* CrSbO4 in I41md, no. 109: r2SCAN+U absolute value of eQV_zz/h at the antimony nucleus 82.6 MHz, highest ν_NQR(Sb) 22.1 MHz
* ScZn2Si in P4/mmm, no. 123: r2SCAN absolute value of eQV_zz/h at the zinc nucleus 7.90 MHz, highest ν_NQR(Zn) 2.19 MHz, zz component of the Si electric-field-gradient tensor in its principal axis system 5.34 ×10²¹ V/m², asymmetry parameter η of the Si EFG tensor 0.00
* Ba2InGeTe5 in Cmc21: r2SCAN+rVV10 absolute value of eQV_zz/h at the germanium nucleus 36.2 MHz, highest ν_NQR(Ge) 6.03 MHz
* Bi2CuMnS5 in Cmc21, no. 36: r2SCAN absolute value of eQV_zz/h at the manganese nucleus 5.34 MHz, highest ν_NQR(Mn) 1.47 MHz
* KLiBeH4 in P21/m: r2SCAN absolute value of eQV_zz/h at the lithium nucleus 0.080 MHz, highest ν_NQR(Li) 0.041 MHz, zz component of the Be electric-field-gradient tensor in its principal axis system 0.148 ×10²¹ V/m², asymmetry parameter η of the Be EFG tensor 0.98, absolute value of eQV_zz/h at the beryllium nucleus 0.189 MHz, highest ν_NQR(Be) 0.109 MHz
* BaPdSi3 in I4mm, no. 107: r2SCAN absolute value of eQV_zz/h at the palladium nucleus 17.7 MHz, highest ν_NQR(Pd) 5.30 MHz
* KRuInH6 in P312: r2SCAN absolute value of eQV_zz/h at the ruthenium nucleus 4.34 MHz, highest ν_NQR(Ru) 1.30 MHz, zz component of the In electric-field-gradient tensor in its principal axis system 28.6 ×10²¹ V/m², asymmetry parameter η of the In EFG tensor 0.00, absolute value of eQV_zz/h at the indium nucleus 534 MHz, highest ν_NQR(In) 89.0 MHz
* NaRu2P2 in I4/mmm, no. 139: r2SCAN absolute value of eQV_zz/h at the ruthenium nucleus 48.1 MHz, highest ν_NQR(Ru) 14.4 MHz, zz component of the P electric-field-gradient tensor in its principal axis system 3.95 ×10²¹ V/m², asymmetry parameter η of the P EFG tensor 0.00
* C12H8Br2O in Ccc2: r2SCAN+rVV10 absolute value of eQV_zz/h at the bromine nucleus 563 MHz, highest ν_NQR(Br) 282 MHz
* Sr2NiRuZn6 in R-3m, no. 166: r2SCAN absolute value of eQV_zz/h at the nickel nucleus 1.39 MHz, highest ν_NQR(Ni) 0.695 MHz, zz component of the Ru electric-field-gradient tensor in its principal axis system 2.25 ×10²¹ V/m², asymmetry parameter η of the Ru EFG tensor 0.00, absolute value of eQV_zz/h at the ruthenium nucleus 25.0 MHz, highest ν_NQR(Ru) 7.51 MHz
* Nb4ZnGe in P4/mcc, no. 124: r2SCAN absolute value of eQV_zz/h at the zinc nucleus 7.52 MHz, highest ν_NQR(Zn) 2.26 MHz, zz component of the Ge electric-field-gradient tensor in its principal axis system 12.8 ×10²¹ V/m², asymmetry parameter η of the Ge EFG tensor 0.00, absolute value of eQV_zz/h at the germanium nucleus 60.7 MHz, highest ν_NQR(Ge) 10.1 MHz
* NiNSe in P21/c, no. 14: r2SCAN+rVV10 absolute value of eQV_zz/h at the nitrogen nucleus 5.64 MHz, highest ν_NQR(N) 4.23 MHz, zz component of the Se electric-field-gradient tensor in its principal axis system -4.26 ×10²¹ V/m², asymmetry parameter η of the Se EFG tensor 0.03
* NiPdGa in Pnma, no. 62: r2SCAN absolute value of eQV_zz/h at the palladium nucleus 65.8 MHz, highest ν_NQR(Pd) 18.5 MHz, zz component of the Ga electric-field-gradient tensor in its principal axis system 4.41 ×10²¹ V/m², asymmetry parameter η of the Ga EFG tensor 0.03, absolute value of eQV_zz/h at the gallium nucleus 18.2 MHz, highest ν_NQR(Ga) 9.12 MHz
* Ca2NiRhGe2 in P-4m2, no. 115: r2SCAN absolute value of eQV_zz/h at the nickel nucleus 11.6 MHz, highest ν_NQR(Ni) 5.80 MHz, zz component of the Rh electric-field-gradient tensor in its principal axis system -0.93 ×10²¹ V/m², asymmetry parameter η of the Rh EFG tensor 0.00, zz component of the Ge electric-field-gradient tensor in its principal axis system -0.97 ×10²¹ V/m², asymmetry parameter η of the Ge EFG tensor 0.95
* Ti2V2Ni in I4/mmm, no. 139: r2SCAN absolute value of eQV_zz/h at the vanadium nucleus 3.32 MHz, highest ν_NQR(V) 0.711 MHz, zz component of the Ni electric-field-gradient tensor in its principal axis system -2.53 ×10²¹ V/m², asymmetry parameter η of the Ni EFG tensor 0.51, absolute value of eQV_zz/h at the nickel nucleus 9.91 MHz, highest ν_NQR(Ni) 5.16 MHz
* Na4ZrMo4O16 in I41/a: r2SCAN absolute value of eQV_zz/h at the zirconium nucleus 17.4 MHz, highest ν_NQR(Zr) 5.21 MHz, zz component of the Mo electric-field-gradient tensor in its principal axis system -5.61 ×10²¹ V/m², asymmetry parameter η of the Mo EFG tensor 0.70, absolute value of eQV_zz/h at the molybdenum nucleus 2.98 MHz, highest ν_NQR(Mo) 0.830 MHz